DFT results

Task: estimate the r2SCAN+D3(BJ) result for Ca2CdIBr5 (Cm) (uniaxial strain ε = +1.2% along [010]).
Answer: energy relative to the unstrained cell 0.527 meV/atom and uniaxial stress, positive in tension 0.435 GPa

Task: estimate the DFT-PBEsol result for 4H-zinc(II) sulfide (P63mc) (uniaxial strain ε = -1.2% along [11-20]).
Answer: energy relative to the unstrained cell 0.831 meV/atom and uniaxial stress, positive in tension -1.157 GPa

Task: estimate the DFT-PBEsol result for MgGa2Se2Te2 (C2) (+2% biaxial strain in the (100) plane).
Answer: energy relative to the unstrained cell 3.239 meV/atom and mean in-plane stress, positive in tension 0.888 GPa

Task: estimate the MS-PBEl result for B3 beryllium sulphide (+3% biaxial (001) strain at constant perpendicular cell length).
Answer: energy relative to the unstrained cell 16.78 meV/atom and mean in-plane stress, positive in tension 5.916 GPa

Q: What does DFT-r2SCAN give for K4Cu4SeS3 (Imm2) (biaxial ε∥ = -1.2%, (010) plane)?
A: The energy relative to the unstrained cell is 3.091 meV/atom and the mean in-plane stress, positive in tension is -1.899 GPa.

Task: estimate the vdW-DF3-opt1 result for Li2ClI (I-42d) (+1.5% biaxial strain in the (001) plane).
Answer: energy relative to the unstrained cell 0.509 meV/atom and mean in-plane stress, positive in tension 0.230 GPa

Task: estimate the DFT-r2SCAN result for Sr2MgSb2 (Cmc21) (uniaxial strain ε = -2.4% along [001]).
Answer: energy relative to the unstrained cell 1.670 meV/atom and uniaxial stress, positive in tension -0.638 GPa

Task: estimate the optB88-vdW result for In2Ti2O7 (C2/m) (biaxial ε∥ = -2%, (001) plane).
Answer: energy relative to the unstrained cell 6.773 meV/atom and mean in-plane stress, positive in tension -3.908 GPa

Q: What does r2SCAN+SOC give for BaLa2SnO6 (R3) (+3% strain along the [0001] axis, no transverse cell relaxation)?
A: The energy relative to the unstrained cell is 4.646 meV/atom and the uniaxial stress, positive in tension is 2.909 GPa.

Q: What does DFT-PBEsol give for AcAgOSe (P4/nmm) (biaxial ε∥ = +1%, (110) plane)?
A: The energy relative to the unstrained cell is 1.533 meV/atom and the mean in-plane stress, positive in tension is 1.186 GPa.

Task: estimate the DFT-r2SCAN result for CsKSb2SSe3 (P1) (-2.25% biaxial (001) strain at constant perpendicular cell length).
Answer: energy relative to the unstrained cell 2.914 meV/atom and mean in-plane stress, positive in tension -0.595 GPa

Q: What does DFT-PBEsol give for MgYScHfO6 (R3) (-3.6% biaxial (0001) strain at constant perpendicular cell length)?
A: The energy relative to the unstrained cell is 43.48 meV/atom and the mean in-plane stress, positive in tension is -17.33 GPa.